First-principles data

With HSEsol, we obtain for trigonal Al$_{3}$NAs$_{2}$ (space group P$\bar{3}$m1, #164) a calculated energy gap of 0.00 eV. Calculations on FeCoPb (space group P63/mmc) with rev-vdW-DF2+SOC yield a calculated energy gap of 0.00 eV. Calculations on monoclinic ScAg$_{2}$SbS$_{4}$ (space group P2/m, #10) with PET-MAD-S 1.6+D3(BJ) (machine-learned potential) yield a G$_{VRH}$ of 20.14 GPa, a Hill-averaged Young's modulus of 55.28 GPa, a polycrystalline Poisson's ratio ν (Hill average) of 0.373, a longitudinal acoustic velocity (polycrystalline average) of 4.325 km/s, a transverse wave speed c$_{T}$ in a polycrystalline solid of 1.949 km/s and a Debye temperature (elastic) of 241.1 K. With PBEsol, we obtain for orthorhombic Ir$_{3}$Fe (space group Cmcm, #63) (biaxially strained by -1% in the (001) plane) a total magnetic moment per atom of 0.00 μB per atom. Calculations on CoPtF6 (space group R-3) with PBEsol+U yield a largest local spin magnetic moment μ$_{spin}$ of 2.790 μB. Calculations on SrCaAu2F8 (space group I422) with SevenNet-0 (machine-learned potential) yield a frequency of the lowest Γ-point optical mode (negative values denote imaginary frequencies) of 68.94 cm⁻¹. With r²SCAN+rVV10, we obtain for Cr2Se2ClI (space group Pmm2) (+1% biaxial strain in the (001) plane) a unit-cell edge length a of 3.688 Å, a cell length b of 5.069 Å, a c-axis length of 7.889 Å, a ρ of 4.777 g/cm³, a mean nearest-neighbor separation of 2.514 Å and a shortest I–X distance (X in the first shell) of 2.692 Å. Calculations on tetragonal Nb$_{5}$Si$_{3}$ (space group I4/mcm, #140) (biaxially strained by -3.6% in the (110) plane) with HSE06 yield a DOS near E$_{F}$ (about ±0.4 eV) of 0.321 states/eV per atom.